First-principles data

dissociation of adsorbed H2O2 into adsorbed OOH and H on CH2CHCH2-precovered Rh(111) (3.0 CH2CHCH2 per nm²), supercell area of 1.01 nm²
functional: r2SCAN+rVV10//rev-vdW-DF2
remark: the same calculation in rev-vdW-DF2 missed its lab check on clean surfaces' barriers; any barrier to entering the layer is left out; the slab's lower magnetic state isn't used; a reactant or product has no intact minimum
E_a,app (from the gas-phase reactant): -0.24 eV

elementary step *HCHO → *HCO + *H on Ru(0001) in the presence of 1.9 adsorbed MeCp per nm², supercell area of 1.59 nm²
functional: r2SCAN+rVV10//rev-vdW-DF2
remark: the same calculation in rev-vdW-DF2 missed its lab check on clean surfaces' barriers; any barrier to entering the layer is left out
E_a,app (from the gas-phase reactant): -1.52 eV

HCOOH* → CHOH* + O* step on the (211) facet of Ir precovered with 1.6 hfac per nm², 1.82 nm² cell, hfac: hexafluoroacetylacetonate
functional: RPBE//rev-vdW-DF2
remark: any barrier to entering the layer is left out
E_a,app (from the gas-phase reactant): 0.37 eV

the reaction CH3CH2OH* → CH2CH2OH* + H* on Mo(110) precovered with 2.3 (Cp) per nm², 1.75 nm² cell
functional: optB88-vdW//rev-vdW-DF2
remark: the same calculation in rev-vdW-DF2 missed its lab check on clean surfaces' barriers; any barrier to entering the layer is left out
E_a,app (from the gas-phase reactant): 0.02 eV